Simulation summary

AuTeBr8 (P-1) / r²SCAN+rVV10 / electron DOS effective mass: 3.3 m_0 / conduction band effective density of states Nc at room temperature: 1.5e+20 per cm³ / energy difference between the first and second conduction bands: 0.05 eV / mh: 10 m_0 / valence-band density-of-states effective mass: 6.5 m_0 / VB effective density of states at room temperature: 4.1e+20 per cm³
Ag3BiSe3 (R-3) / r²SCAN+rVV10 / electron DOS effective mass: 1.0 m_0 / conduction band effective density of states Nc at room temperature: 2.5e+19 per cm³ / energy difference between the first and second conduction bands: 0.44 eV / mh: 0.74 m_0 / valence-band density-of-states effective mass: 2.6 m_0 / VB effective density of states at room temperature: 1.1e+20 per cm³
monoclinic ErK3Se6Tm2 (C2/m, #12) / r²SCAN+rVV10 / electron DOS effective mass: 1.3 m_0 / conduction band effective density of states Nc at room temperature: 3.9e+19 per cm³ / energy difference between the first and second conduction bands: 0.36 eV / mh: 0.69 m_0 / valence-band density-of-states effective mass: 1.3 m_0 / VB effective density of states at room temperature: 3.9e+19 per cm³
Nd2ONCl (P3m1) / r2SCAN meta-GGA / electron DOS effective mass: 0.86 m_0 / conduction band effective density of states Nc at room temperature: 2e+19 per cm³ / energy difference between the first and second conduction bands: 1.69 eV / mh: 4.2 m_0 / valence-band density-of-states effective mass: 16 m_0 / VB effective density of states at room temperature: 1.7e+21 per cm³
Mn5V4O12 (C2/c) / r²SCAN+U / electron DOS effective mass: 7.5 m_0 / conduction band effective density of states Nc at room temperature: 5.1e+20 per cm³ / separation between the lowest conduction band and the next one of the same spin: 0.00 eV / separation between Ec↑ and Ec↓: 0.62 eV / mh: 14 m_0 / valence-band density-of-states effective mass: 8.4 m_0
SrCaAs2O7 (P-1) / r2SCAN meta-GGA / electron DOS effective mass: 0.49 m_0 / conduction band effective density of states Nc at room temperature: 8.7e+18 per cm³ / energy difference between the first and second conduction bands: 1.35 eV / mh: 16 m_0 / valence-band density-of-states effective mass: 15 m_0 / VB effective density of states at room temperature: 1.5e+21 per cm³
triclinic AsAuSe4 (P-1, #2) / r²SCAN+rVV10 / electron DOS effective mass: 1.1 m_0 / conduction band effective density of states Nc at room temperature: 3e+19 per cm³ / energy difference between the first and second conduction bands: 0.12 eV / mh: 1.4 m_0 / valence-band density-of-states effective mass: 3.1 m_0 / VB effective density of states at room temperature: 1.3e+20 per cm³
rhombohedral InO8Rh3Sr2 (R3m, #160) / r2SCAN meta-GGA / electron DOS effective mass: 2.6 m_0 / conduction band effective density of states Nc at room temperature: 1.1e+20 per cm³ / energy difference between the first and second conduction bands: 0.25 eV / mh: 3.9 m_0 / valence-band density-of-states effective mass: 10 m_0 / VB effective density of states at room temperature: 8e+20 per cm³
trigonal CeCl6InSr (P-31c, #163) / r²SCAN+U / electron DOS effective mass: 32 m_0 / conduction band effective density of states Nc at room temperature: 4.6e+21 per cm³ / separation between the lowest conduction band and the next one of the same spin: 0.00 eV / separation between Ec↑ and Ec↓: 0.83 eV / valence-band density-of-states effective mass: 23 m_0 / VB effective density of states at room temperature: 2.7e+21 per cm³
orthorhombic CaF8Li2Rh (Cmmm, #65) / r2SCAN meta-GGA / electron DOS effective mass: 28 m_0 / conduction band effective density of states Nc at room temperature: 3.7e+21 per cm³ / separation between the lowest conduction band and the next one of the same spin: 1.89 eV / mh: 24 m_0 / valence-band density-of-states effective mass: 13 m_0 / VB effective density of states at room temperature: 1.2e+21 per cm³
monoclinic Li3PmSe6Tb2 (C2/m, #12) / r2SCAN meta-GGA / electron DOS effective mass: 1.1 m_0 / conduction band effective density of states Nc at room temperature: 3.1e+19 per cm³ / energy difference between the first and second conduction bands: 0.54 eV / mh: 0.76 m_0 / valence-band density-of-states effective mass: 1.9 m_0 / VB effective density of states at room temperature: 6.6e+19 per cm³
Ac2CoPuO8 (P-1) / r²SCAN+U / electron DOS effective mass: 1.4 m_0 / conduction band effective density of states Nc at room temperature: 4.4e+19 per cm³ / separation between the lowest conduction band and the next one of the same spin: 0.34 eV / separation between Ec↑ and Ec↓: 0.29 eV / mh: 5.1 m_0 / valence-band density-of-states effective mass: 4.1 m_0